Calculated properties

r²SCAN gives a neutral Fe vacancy in LiFePO4 (Cmcm) (28-atom cell) an avg. 1NN radial relaxation around the defect (+ outward, − inward) of 0.113 angstrom and a largest atomic shift in the host crystal of 0.160 angstrom. r²SCAN gives a Zn_La^{0} center in GeLa2Zn (Fm-3m) (32 atoms/cell) an avg. 1NN radial relaxation around the defect (+ outward, − inward) of 0.026 angstrom and a largest atomic shift in the host crystal of 0.359 angstrom. r²SCAN gives a C_N^{0} center in CNTa2 (Cmc2_1) (32 atoms/cell) an avg. 1NN radial relaxation around the defect (+ outward, − inward) of -0.005 angstrom and a largest atomic shift in the host crystal of 0.014 angstrom. r²SCAN gives a V_Al^{0} center (site 2 of 2) in Al2Te6Zn3 (R3) (33 atoms/cell) an avg. 1NN radial relaxation around the defect (+ outward, − inward) of -0.090 angstrom and a largest atomic shift in the host crystal of 0.142 angstrom. r²SCAN gives a Pd_V^{0} center (next to 8 Pd and 4 V) in Pd5V3 (Cmmm) (32 atoms/cell) (remark: doubtful: the cells may be in different spin or electronic states, so their differences needn't come from the stated change) an avg. 1NN radial relaxation around the defect (+ outward, − inward) of 0.036 angstrom and a largest atomic shift in the host crystal of 0.136 angstrom. r²SCAN gives a V_Li^{0} center in IrKLi6O6 (R-3m) (28 atoms/cell) an avg. 1NN radial relaxation around the defect (+ outward, − inward) of 0.111 angstrom and a largest atomic shift in the host crystal of 0.183 angstrom. r²SCAN predicts that a V_N^{0} center (site 1 of 3) in C3Hf5N3Ti (P3m1) (36 atoms/cell) has an avg. 1NN radial relaxation around the defect (+ outward, − inward) of 0.106 angstrom and a largest atomic shift in the host crystal of 0.162 angstrom. r²SCAN gives a V_Ca^{0} center (14-fold site) in Au4Ca3Sn (R-3m) (32 atoms/cell) an avg. 1NN radial relaxation around the defect (+ outward, − inward) of -0.109 angstrom and a largest atomic shift in the host crystal of 0.596 angstrom.